Calculated properties

Calculations on an O atom (bonded to 1 In, 1 Ga and 2 Zn; 2.50 Å from the defect) at interstitial H (charge -1; as H on metal; nearest metals Zn at 1.7 Å, Ga at 1.8 Å, Zn at 2.2 Å, Ga at 2.9 Å and Ga at 3.1 Å) in low-density amorphous InGaZnO4 (5.53 g/cm³) with DFT-r2SCAN (remark: not checked against measurements; a learned potential made the glass; usually not the lowest form at this charge; without the cell's charged background, about 0.2 eV higher per unit of positive charge; with the core hole its sign may differ) yield an initial-state O 1s core-level binding energy shift relative to the O average in the defect-free film of -0.10 eV and an initial-state O 1s core-level shift (CLS) from the same atom's binding energy in the pristine structure of -0.03 eV. Calculations on Pb on Si's site in alpha-quartz SiO2 in P3221 (with the pure elements as reservoirs) with r2SCAN with HSE06 band edges (remark: not converged with the cell's size; not checked against measurements) yield a defect formation energy at mid-gap of 7.96 eV and a lowest-formation-energy charge state at midgap of 0.00 e.